Calculated properties

Compound, Functional, Remark, Result
amorphous As24Se53Te23, r2SCAN+rVV10, a learned potential made the glass, mass density 4.823 g/cm3; Young's modulus (Y) 15.439 GPa; mean coordination number 2.313; avg. bond length 2.511 angstrom; energy of formation ΔE_f 0.026 eV per atom
"amorphous Zn–Al–O (30.9 at.% Zn, 15.2 at.% Al and 53.8 at.% O)", r2SCAN+rVV10, a learned potential made the glass; this method failed its lab check; its conductivities tend to be low, thermal conductivity at 100 K from Allen-Feldman theory 0.439 W/(m·K); thermal conductivity at 150 K from Allen-Feldman theory 0.571 W/(m·K); thermal conductivity at 200 K from Allen-Feldman theory 0.661 W/(m·K); thermal conductivity at 250 K from Allen-Feldman theory 0.724 W/(m·K); thermal conductivity at 400 K from Allen-Feldman theory 0.826 W/(m·K); thermal conductivity at 500 K from Allen-Feldman theory 0.858 W/(m·K)